Computed values

- Ag2CuAl2 in R-3m, (10-11) surface, 9.9 Å film: DFT-LDA electronic density of states near the Fermi level (within about 0.2 eV) 0.324 states/eV per atom
- CaZn$_{3}$Ge$_{2}$ in C2/m: GGA-PBEsol (remark: without LO-TO splitting) highest optical phonon frequency at Γ 238 1/cm
- Nb$_{6}$WPd in I4/mmm, point defect Ti$_{\mathrm{Nb}}$ (next to 12 Nb, 1 Pd and 1 W), 1 in 24: r2SCAN+SOC electronic density of states near the Fermi level (within about 0.4 eV) 0.813 states/eV per atom
- Pd$_{2}$CuAl$_{4}$ in P4/mmm, point defect Sn$_{\mathrm{Al}}$, 1 in 16: DFT-LDA (remark: doubtful: it includes the strain energy of another functional's geometry) substitution energy E$_{sub}$ 0.88 eV